Calculations on the elementary step CHCHCC* + * → C2H2* + C2* on Mo(110) with rev-vdW-DF2 (remark: this method missed its lab check) yield an activation barrier relative to the adsorbed reactant of 0.26 eV.
Calculations on dissociation of adsorbed SiHI2 into SiI2* and H* on Si-terminated CoSi2(111) with optB88-vdW//rev-vdW-DF2 (remark: the same calculation in rev-vdW-DF2 missed its lab check) yield an activation barrier relative to the adsorbed reactant of 0.37 eV.